DFT results

Calculations on a shorted capacitor of polar (Pca21) Hf0.5Zr0.5O2 (111) between Rh(111) electrodes (6 cation planes thick, ordered alloy, fcc Rh strained to fit the film, abrupt single-domain model, polarization counted from cubic fluorite, with 1/2 O added for each outermost cation at its top interface, polarized away from the top interface, at the interface that the polarization points away from) with r2SCAN+rVV10 (remark: not checked against measurements) yield an areal density of O(film)–Rh(electrode) contacts of 19.9 per nm², a closest O(film)···Rh(electrode) contact of 1.99 Å, a ⟨d⟩ of O(film)–Rh(electrode) contacts of 2.08 Å, an areal density of Hf(film)–Rh(electrode) contacts of 11.0 per nm², a closest Hf(film)···Rh(electrode) contact of 3.08 Å and a ⟨d⟩ of Hf(film)–Rh(electrode) contacts of 3.44 Å.